Computed values

r²SCAN on r²SCAN+rVV10 geometries gives a Si atom (bonded to 2 H and 2 I) of intact adsorbed SiH2I2 on clean Si(100)-p(2×2) surface with asymmetric dimers (adsorption density 0.85 nm⁻²) (remark: at best metastable, as a reacted form is lower) a Bader atomic charge q(Si) in the electronic ground state of 2.30 e.
r²SCAN on r²SCAN+rVV10 geometries predicts that a surface Si atom (bonded to H, 4 Ni and Si; 0.2 Å above the adsorbate-free surface's top heavy atom) beside adsorbed atomic H on pristine NiSi(010) in the Pnma setting with b as the smallest lattice parameter (adsorption density 0.89 nm⁻²) (remark: the thin slab distorts; the surface is metastable, as it has a lower form) has a Bader atomic charge q(Si) in the electronic ground state of 0.86 e and a final-state partial charge on Si from Bader analysis, including the charge of the core hole of -0.07 e.
r2SCAN gives the Mg_Si–Mg_Si center in low quartz (SiO2) (charge state -2) a net Bader charge of one silicon atom located 3.9 Å from the centre of the defect of 3.21 e and a net Bader charge of one silicon atom located 4.7 Å from the centre of the defect of 3.20 e.
r2SCAN predicts that the C_Si–Mg_Si center in β-Si3N4 (charge state 0) has a net Bader charge of one silicon atom located 3.8 Å from the centre of the defect of 3.08 e, a net Bader charge of one silicon atom located 4.0 Å from the centre of the defect of 3.09 e, a net Bader charge of one silicon atom located 4.2 Å from the centre of the defect of 3.08 e and a net Bader charge of one silicon atom located 4.5 Å from the centre of the defect of 3.08 e.